Calculated properties

With LAK + Landauer transport, we obtain for N at the Σ11 STGB (boundary plane (113), tilt axis [1-10]) in fcc Cu (interstitial dopant, areal concentration 1.18×10¹⁸ m⁻²) (remark: the same calculation in r2SCAN missed its lab check on pure metals' clean boundaries; may not be converged) a specific resistance added to the clean boundary's of 0.155 fΩ m², a specific resistance of 0.222 fΩ m², a mean electron reflection probability of 20.0 % and a Landauer conductance per area of 0.9042 ×10¹⁵ S/m².
With optB88-vdW//rev-vdW-DF2, we obtain for the reaction Ru(CH2CHCHCH2)(PhEt)* + O* → Ru(cyclo[C(CH2CH2)CHCHCHCHCH])(CH2CHCHCH2)* + OH* on Ru(10-15) (PhEt: ethylbenzene) (remark: the same calculation in rev-vdW-DF2 missed its lab check; only an estimate, as no saddle converged; further bonds break past the saddle) an activation barrier from the separately adsorbed reactants of 1.86 eV.
Calculations on the band of the scissor of NH2 bonded to Hf (one mode per cell) at the reacting site after the step O-HfCl3* + NH3 → O-HfCl2(NH2)* + HCl (earlier: HfCl4 binds at O-H and loses Cl as HCl) on α-cristobalite SiO2(101) with 4.9 single silanols per nm² (1.6 nm² cell) with DFT-PBEsol (remark: not checked against measurements; the product may have lower forms) yield an infrared intensity (per cell, field normal to the surface) of 7.7 km/mol.
Calculations on the reaction Zr* + F* + Sn(acac)2(g) → Zr(acac)* + SnF(acac)(g) at a top Zr atom (originally bonded to 6 F) on (100) surface of β-ZrF4 (surface unit cell of 1.54 nm²) with rev-vdW-DF2//r²SCAN+rVV10 (remark: not checked against measurements) yield a reaction energy of the ligand's uptake of -1.13 eV.
With rev-vdW-DF2, we obtain for HCO(ads) → CO(ads) + H(ads) on RhAl(110) with mixed Al/Rh termination (remark: this method missed its lab check) an activation barrier from the adsorbed reactant of 0.66 eV.
Calculations on the gas-phase reaction WOCl4 + H2O → WOCl3(OH) + HCl with PBE0-D3(BJ) (remark: not checked against measurements) yield a reaction enthalpy at 298 K of 5.8 kJ/mol and a reaction entropy at 298 K and 1 bar of 10 J/(mol K).
Calculations on the reaction F* + MoOCl4 → MoOFCl4* (bound by one of its O in the place of that F) on fluorine-functionalized amorphous Al2O3 at a coverage of 7.2 F/nm² (1.11 nm² supercell, gas pressure 10 Pa) with transition-state theory on HSE06-D3(BJ)//r²SCAN+rVV10 (remark: r2SCAN+rVV10 missed its lab check on sticking probabilities; includes a rearrangement of the surface; one patch of a glass that a learned potential made; the slab has a lower form; with estimated vibrations) yield a log10 of the rate constant of the reaction from the adsorbed state in s⁻¹ (250 °C) of 0.0.
With ωB97M-V/SMD//B3LYP-D4, we obtain for the aqueous cleavage of the Sn-O bond of Sn(CH3)(OH)2-OSn(OH)2CH3 (a cluster model of a tin-oxo resist) by H2PO4⁻ (pathway with the entering group first bound to the metal, at 1 M etchant with 3 more explicit waters) (remark: this method missed its lab check; the change with temperature is unreliable; the metal has fewer neighbors than in many solids, so may react far more easily than its film; the metal may hold too few waters; ωB97M-V's barriers on metals are below measured ones; forms with a further bridge, which can be much lower, were left out) a Gibbs energy barrier at 80 °C (largest rise from the reactants or any minimum reached first) of 38.7 kJ/mol, a log10 of the Eyring rate per bond in s⁻¹ (80 °C, 1 mol/L of etchant) of 7.1, a Gibbs energy barrier at 160 °C (largest rise from the reactants or any minimum reached first) of 39.1 kJ/mol and a log10 of the Eyring rate per bond in s⁻¹ (160 °C, 1 mol/L of etchant) of 8.2.